Simulation summary

Crystal	Symmetry	Case	Functional	Remark	Result
β-Si3N4(0001) with mixed OH/NH termination (6.0 and 6.0 groups per nm², respectively)	-	reaction O-H* + Hf(NMe2)4 → O-Hf(NMe2)3* + HNMe2 (Hf(NMe2)4 = tetrakis(dimethylamido)hafnium), 1.50 nm² supercell	HSE06-D3(BJ)//r²SCAN+rVV10	r2SCAN+rVV10 missed its lab check on barriers; a lower path may exist; the slab has a lower form	ETS − EIS, with the adsorbed state as initial state (IS) 0.03 eV; transition-state energy referenced to the reactants at infinite separation -1.00 eV
reaction Rh(MeCp)* → Rh* + (MeCp)* on Rh(211)	-	-	rev-vdW-DF2	this method missed its lab check	activation energy from the adsorbed reactant 0.48 eV
the reaction AlCpCl* → AlCl* + (Cp)* on Al/Ni-terminated NiAl(110)	-	-	optB88-vdW//rev-vdW-DF2	this method puts whole depositions too far uphill	reaction energy for separately adsorbed reactants and products 0.33 eV
alpha-quartz germanium dioxide	P3_121, #152	Ru substitutional on Ge	r²SCAN	-	Q_Bader(Ru), q = +3 2.32 e; Q_Bader(Ru), q = +2 2.22 e; Q_Bader(Ru), q = +1 2.02 e; Q_Bader(Ru), q = -1 1.53 e; Q_Bader(Ru), q = -2 1.55 e
F/InP(110) with 2.7 F atoms nm⁻² adsorbed on the originally clean surface	-	removal of one surface atom as PF3(g), 1.47 nm² surface cell	RPBE//r²SCAN+rVV10	not checked against measurements; a rebuilt layer, which a real surface needn't reach; an upper bound	removal energy at the easiest site found, with any ligands taken from the surface 0.96 eV
reaction N2H4* → 2 NH2* on N-terminated ε-TaN(10-11)	-	-	optB88-vdW//rev-vdW-DF2	not checked against measurements	reaction energy for separately adsorbed reactants and products -3.88 eV
wurtzite GaN with 12.5% Be and 12.5% Hf on the cation sublattice	-	fully relaxed, single Ga36Be6Hf6N48 SQS, single domain	DFT-LDA	not checked against measurements	elastic constant C11 324 GPa; elastic constant C12 140 GPa; elastic constant C13 125 GPa; elastic constant C33 292 GPa; elastic constant C44 87 GPa
bare α-Al2O3(0001)	-	gain peak (mostly the rock of CH3 bonded to N; the higher in wavenumber of 2 such) in the infrared difference spectrum (after less before, reacting groups only, field normal to the surface, 20 cm-1 line width) of the step SiMe3(NMe2) → SiMe3* + NMe2*, 1.4 nm² cell	r²SCAN+rVV10	such values missed their lab check in r2SCAN+rVV10; the product may have lower forms	ν̃_harm 1274 cm⁻¹
aqueous In-Sb scission with OH⁻ as the etching species (InCl2(H2O)-SbH2 cluster for InSb)	-	microsolvated by 3 additional H2O, c(etchant) = 1 mol/L, bond hydrolysis	PBE0-D3(BJ)/SMD//B3LYP-D4	this method missed its lab check; includes the metal's uptake of water; the metal may hold too few waters	complexation free energy at 25 °C (reactant complex minus separated reactants) -36.7 kJ/mol; Gibbs energy of the intermediate relative to the separated reactants (with the bond broken and no new group other than water on the metal, 25 °C) 76.1 kJ/mol; ΔG‡(TS2, H transfer) measured from the separated reactants at 25 °C 91.1 kJ/mol; relative Gibbs energy of the post-reaction complex (25 °C, separated reactants as zero) 36.0 kJ/mol
SiH(NMe2)3 adsorbed on bare α-quartz SiO2(0001), closed by siloxane bridges	-	coverage 0.70 per nm², intact	r²SCAN+rVV10	-	surface deformation energy 0.00 eV; E(adsorbate in adsorbed geometry) − E(relaxed free adsorbate) 0.03 eV; interaction energy of the deformed adsorbate and surface -0.57 eV; nonlocal vdW term of the adsorption energy -0.43 eV
amorphous InGaZnO4 (a-InGaZnO4)	-	O atom (neighbours Ga at 1.88 Å (which has 4 O), Zn at 1.95 Å (4 O), Ga at 1.98 Å (4 O), Zn at 2.26 Å (5 O)), quenched, defect-free, sample ID 5, 1 eV broadening applied, energy calibrant: measured ZnO peak	r²SCAN with half a core hole	not checked against measurements; a learned potential made the glass	maximum cross section σ_max of the sole O K-edge absorption peak 1.52 Mb
the reaction Ru(dmbd)(CO)3* → Ru(CH3C(CH)C(CH2)CH3)(CO)3* + H* on Ru(0001) precovered with 5.0 O per nm²	-	1.59 nm² cell, dmbd: 2,3-dimethylbutadiene	harmonic transition-state theory on rev-vdW-DF2	this method missed its lab check on clean surfaces' barriers; may be too fast, as any rise to the separated fragments isn't counted	base-10 logarithm of the forward reaction rate constant in s⁻¹ at 200 °C 4.4; base-10 logarithm of the forward reaction rate constant in s⁻¹ at 300 °C 6.0; base-10 logarithm of the forward reaction rate constant in s⁻¹ at 400 °C 7.1; log₁₀ of the reaction probability per gas-surface collision at 300 °C, without blocking by the layer 0.0
isolated slab with 4 metal-atom layers built from bulk ferroelectric Pca21 ZrO2 in the (101) orientation	-	P ∥ c, 3 H2O(ads) per face and 1 H⁺ transferred (+ face → − face) per 37 Å² cell	r²SCAN+rVV10	not checked against measurements	mean cation–O bond length for 2-coordinate O on the positively polarized surface 2.01 Å; mean Bader charge qB of μ_2-O at the surface on the positive side of the polarization -1.28 e; mean cation–O bond length for 3-coordinate O on the positively polarized surface 2.12 Å; mean Bader charge qB of μ_3-O at the surface on the positive side of the polarization -1.33 e; mean bond distance to the cation for 1-coordinate OH on the positively polarised face 2.11 Å; avg. Bader partial charge of OH (bound to 1 cation, positive polar surface) -0.71 e
amorphous Ga2O3 (a-Ga2O3)	-	Ga atom (bonded to 4 O; 3.22 Å from the defect) at interstitial H (charge -1; as H on metal; nearest metals Ga at 1.5 Å, Ga at 3.0 Å, Ga at 3.1 Å, Ga at 3.1 Å and Ga at 3.2 Å)	r²SCAN	not checked against measurements; a learned potential made the glass; usually not the lowest form at this charge; without the cell's charged background, about 0.2 eV higher per unit of positive charge; with the core hole its sign may differ	initial-state ΔBE(Ga 1s) vs. the Ga mean in the defect-free film 0.26 eV; Ga 1s binding energy shift in the initial-state approximation, relative to the same atom without the defect -0.03 eV
electron-impact fragmentation of SiH3I gas into the cation SiH3⁺ and the atomic anion I⁻	-	-	PBE0-D3(BJ)//ωB97X-D3(BJ)	not checked against measurements	thermodynamic threshold (T = 0 K) 8.36 eV
a-Ta2O5 (4.7 OH/nm²)	-	reaction O-H* + RuO4 → O-RuO3(OH)*, 1.27 nm² supercell	r²SCAN+rVV10	one patch of a glass that a learned potential made; the slab has a lower form	Bader atomic charge of the H atom taking part in the reaction, at the transition state 0.63 e; Bader atomic charge of the Ru atom taking part in the reaction, at the transition state 2.42 e
the gas-phase dissociative ionization e⁻ + MoOCl(NEt2) → MoCl(NEt2) + O⁺ + 2 e⁻	-	-	r²SCAN-D4//ωB97X-D3(BJ)	not checked against measurements; a ground state's spin is unsure	thermodynamic threshold (T = 0 K) 20.33 eV
bilayer HfSe2 in the antiparallel AbC CbA configuration	-	under a normal load of 1 GPa, stacking sequence read from the bottom, uppercase = anion	r²SCAN+rVV10	not checked against measurements	enthalpy relative to the AbC AcB stacking configuration 106.47 meV per unit cell; perpendicular distance between facing atomic planes of neighbouring layers 3.554 Å
gas-phase dissociation APTES → CH3CH2OSi(OCH2CH3)CH2CH2CH2NH2 + OEt	-	parent molecule: (3-aminopropyl)triethoxysilane	B2GP-PLYP-D3(BJ)//ωB97X-D3(BJ)	not checked against measurements; a structure keeps a stray imaginary mode	bond dissociation energy at 0 K 5.17 eV
gaseous SiH3(NHMe)	-	name: (methylamino)silane	ωB97M-V//ωB97X-D3(BJ)	-	cation energy change on optimisation from the neutral molecule's geometry -0.46 eV
gaseous GeCl3(OAc)	-	-	PBE0-D3(BJ)	-	dipole moment μ 2.43 D; HOMO level -8.63 eV; calculated energy difference between the LUMO and the HOMO 6.61 eV; ZPE 147.2 kJ/mol; S°(298 K) 435 J/(mol K); calculated harmonic wavenumber of the strongest IR absorption band 1272 cm⁻¹
gas-phase ion-pair formation e⁻ + Si(NH2)(NMe2) → Si(NH2)⁺ + NMe2⁻ + e⁻	-	-	PBE0-D3(BJ)//ωB97X-D3(BJ)	not checked against measurements	thermodynamic threshold (T = 0 K) 10.15 eV
gas-phase dissociative electron attachment e⁻ + Si(NsBu2) → Si⁻ + NsBu2	-	-	r²SCAN-D4//ωB97X-D3(BJ)	not checked against measurements	thermodynamic threshold (T = 0 K) 2.13 eV
single O adatom on the adsorbate-free Ti-terminated TiN(111) face	-	-	transition-state theory on r²SCAN+rVV10 with rev-vdW-DF2's prefactor	this method missed its lab check on barriers; the program warned about an electronic state; the slab's magnetism may be an artefact	single-path hopping rate in the most favourable direction at 25 °C 420 s⁻¹; single-path hopping rate in the most favourable direction at 100 °C 47000 s⁻¹; single-path hopping rate in the most favourable direction at 250 °C 1e+07 s⁻¹; single-path hopping rate in the most favourable direction at 400 °C 2e+08 s⁻¹
AlF3 on the (111) surface of molybdenum	-	-	detailed balance with unit sticking on rev-vdW-DF2	this method missed its lab check on binding energies	log10(kd/s⁻¹) for desorption at 200 °C -16.8; log10(kd/s⁻¹) for desorption at 300 °C -10.9; log10(kd/s⁻¹) for desorption at 400 °C -6.8
dissociation of adsorbed WO2I2 into adsorbed WO2I and I on W(110)	-	-	RPBE//rev-vdW-DF2	this method puts whole depositions too far uphill	reaction energy for separately adsorbed reactants and products 0.01 eV
a 4-atom Sb cluster on Ta(110)	-	unreacted with the surface	r²SCAN+rVV10	this method missed its lab check; a much lower form may have been missed	energy of the heaped or upright form less the flat-lying form 4.87 eV
SiCl3F* → SiCl2F* + Cl* on the Si-terminated tetragonal MoSi2(112) surface	-	-	RPBE//rev-vdW-DF2	not checked against measurements	reaction energy for separately adsorbed reactants and products -1.28 eV
La adatom on Al/La-terminated C15 Al2La(111)	-	terminating atoms displaced, lowest energy found at the periodicity of the truncated bulk	RPBE	not checked against measurements	300 °C effective formation energy referred to the bulk crystal at stoichiometry 0.04 eV
amorphous 4:2:3 indium-gallium-zinc oxide	-	O atom (bonded to 2 In and 1 Zn; to 3 In and 1 Zn without the defect; 2.69 Å from the defect) at interstitial H (charge -1; as a hydroxyl; nearest metals Zn at 2.3 Å, Zn at 2.5 Å, Zn at 2.7 Å, In at 2.7 Å and In at 2.8 Å)	HSE06 on r²SCAN geometries	such values missed their lab check; a learned potential made the glass; it may ionize in a larger cell; metals trap two of the electrons, and in HSE06 such forms are almost never as stable as charge +1	nuclear quadrupole coupling constant C_Q of ¹⁷O 2.30 MHz
gaseous 1,3-cyclohexadiene (chd)	-	C atom (bonded to H and 2 C; C-C 1.34 to 1.46 Å; one of 2 alike), free molecule	r²SCAN on r²SCAN+rVV10 geometries	-	ground-state Bader charge of C 0.13 e; Bader atomic charge q(C) in the core-hole final state, hole charge counted -1.24 e
layered hexagonal (held flat) AlN with O on 6.25% of the anion sites and compensating vacancies on 2.08% of the cation sites	-	stress-free, Al47N45O3 cell	r²SCAN+rVV10	-	volume per cation 19.31 Å³; c/a ratio 1.253